Calculated properties

r2SCAN predicts that a dilute Y solute in orthorhombic V4SiC2 (space group No. 63) has a heat of solution of Y of 0.80 eV, a heat of solution of Y at saturation of 1.52 eV and a change of volume by one atom of Y of 13.0 Å³.
r2SCAN predicts that a dilute Y solute in monoclinic Hf6CN5 (space group No. 12) has a heat of solution of Y of -1.93 eV, a heat of solution of Y at saturation of 0.39 eV and a change of volume by one atom of Y of 4.8 Å³.